Calculated properties

crystal & case & method & remark & quadrupole coupling eQVzz/h of ⁹¹Zr [MHz] \\
\hline
baddeleyite (ZrO$_{2}$) & H interstitial paired with Nb incorporated on the Zr sublattice, charge +1, spin 1/2, about C1 symmetry, nucleus: Zr with 7 O at 2.05 to 2.26 Å, 3.41 Å from the atom with the most spin & PBEsol on HSE06 geometries & not checked against measurements & -25.4 \\